Within HSE06 (relaxed in HSE06), substitutional F on the O site in amorphous In-Ga-O (In:Ga = 1:5) (relative to half a molecule each of F$_{2}$ and O$_{2}$, electron chemical potential at the CBM, O site originally bonded to Ga at 1.84, 1.90 and 1.98 Å) (remark: a learned potential made the glass; not checked against measurements; one site in one model) is found to have a formation energy in charge state +1 of -0.14 eV and a formation energy in charge state -1 of 1.08 eV.

Within r2SCAN+rVV10, the band of the rock of SiH2 bonded to C and Ge (mixed with the rock of CH3 bonded to Si; one mode per cell) at the reacting site after the step SiH3CH3(g) → SiH2CH3* + H* (at the two atoms of one dimer (bare Ge and bare Ge)) on Si(001)-2×1 with all other surface sites capped by H (2.4 nm² supercell) (remark: not checked against measurements; this method's intensities are noisy on Si and Ge, and weak ones by twofold or more; the product may have lower forms) is found to have a surface-normal component of the infrared intensity per cell of 1.0 km/mol.